First-principles data

- Li4NaF5 in R-3m, no. 166: DFT (PBE) effective mass of electrons 0.96 m_e
- H4ScNF4 in I4/mcm, no. 140: DFT-LDA effective mass of electrons 0.50 m_e
- rhodochrosite (MnCO3) in R-3c, no. 167: LAK effective mass of electrons 1.29 m_e
- thortveitite (Sc2Si2O7) in C2/m, no. 12, under biaxial strain of +2% in the (001) plane: DFT (PBEsol) (remark: doubtful: the differences between the cells may be largely numerical noise or rounding) effective mass of electrons 2.04 m_e
- CdZnGe4O10 in Amm2, no. 38, under biaxial strain of -0.8% in the (001) plane: r2SCAN meta-GGA effective mass of electrons 0.24 m_e
- ScInN2 in P3m1, no. 156: revTPSS effective mass of electrons 0.17 m_e
- HfSi4C5 in I-4m2, no. 119: DFT (PBE) effective mass of electrons 0.31 m_e
- Cs2CdSe2O6 in R-3m, no. 166, +1.5% biaxial (10-10) strain at constant perpendicular cell length: DFT-LDA effective mass of electrons 0.60 m_e
- GeSi4 in R3m, no. 160: DFT (PBEsol) effective mass of electrons 0.26 m_e
- PbF4 in I4/mmm, no. 139, P = 2 GPa: PBE+D3(BJ) effective mass of electrons 0.65 m_e
- Mg3Y2P4 in P-43m, no. 215: DFT (PBE) effective mass of electrons 0.45 m_e
- YSc2InN4 in P1, no. 1: DFT-LDA effective mass of electrons 0.27 m_e